DFT results

r²SCAN predicts that tetragonal Sn5SbTe4(112) surface (space group I4/mmm, tetragonal) has a specific surface energy of 0.23 J/m^2.
r2SCAN+rVV10 gives tetragonal La4Zn2O(103) surface (space group I4/mmm, tetragonal) a specific surface energy of 1.06 J/m^2.
r2SCAN+rVV10 predicts that the (100) surface of AgPN2 (space group I-42d) has a specific surface energy of 1.95 J/m^2.
r²SCAN gives orthorhombic SrAuGa(101) surface (space group Pnma, orthorhombic) a specific surface energy of 0.56 J/m^2.